First-principles data

Compound  Space group  System  Method  Result
Pt  Fm-3m  open step along [11-2] on the (111) surface, unreconstructed, one layer high, from the vicinal (243) surface with terraces 8.3 Å wide, for the Pt atom with 6 neighbours within 3.32 Å  DFT (PBEsol)  outward relaxation perpendicular to the vicinal surface relative to the bulk-terminated position -0.22 Å; mean signed deviation of bond lengths from their bulk values -3.8 %; occupied d-band center relative to the Fermi level -2.54 eV
Rh  Fm-3m  step along [1-12] on the (110) surface, unreconstructed, one layer high, from the vicinal (13 11 -1) surface with terraces 13.1 Å wide, for the Rh atom with 6 neighbours within 3.20 Å  DFT (PBEsol)  outward relaxation perpendicular to the vicinal surface relative to the bulk-terminated position -0.16 Å; mean signed deviation of bond lengths from their bulk values -3.0 %; occupied d-band center relative to the Fermi level -2.24 eV
cobalt metal  P63/mmc  alternating A- and B-type close-packed steps on the (0001) surface, unreconstructed, one layer high, from the vicinal (0 1 -1 10) surface with terraces 10.6 Å wide, with two sorts of step in turn, for the Co atom with 11 neighbours within 2.92 Å  DFT (PBEsol)  outward relaxation perpendicular to the vicinal surface relative to the bulk-terminated position 0.04 Å; mean signed deviation of bond lengths from their bulk values -0.3 %; occupied d-band center relative to the Fermi level -2.17 eV; local magnetic moment 1.59 μ_B